[LDA] BaAgS2 (Cmcm): D(E) averaged from about 0.4 eV below to about 0.4 eV above EF = 0.372 states/eV per atom